First-principles data

Within rev-vdW-DF2, the surface reaction SiClI3_ads → SiI3_ads + Cl_ads on tetragonal MoSi2(110) terminated by both Mo and Si atoms is found to have a chlorine-silicon distance in the activated complex (bond being broken) of 3.60 Å, a magnitude of the imaginary vibrational wavenumber at the saddle point, slab kept rigid of 23 cm^-1, a net atomic Bader charges summed over the adsorbate in the transition state of -0.87 e and a ΔZPE‡ (forward) of -0.01 eV.

the reaction SiH2Cl2* → SiH2Cl* + Cl* on Si-terminated NiSi2(111) precovered with 8.7 Cl per nm² (1.15 nm² cell) was studied in rev-vdW-DF2 (remark: the barrier may be too high, as the path starts above the reactants' lowest state; the surface itself rearranges; the layer rearranges into a higher form than its reference, and a lower one may exist), where its chlorine-silicon distance in the activated complex (bond being broken) equals 2.62 Å, its magnitude of the imaginary vibrational wavenumber at the saddle point, slab kept rigid equals 210 cm^-1, its net atomic Bader charges summed over the adsorbate in the transition state equals -0.16 e and its ΔZPE‡ (forward) equals -0.02 eV.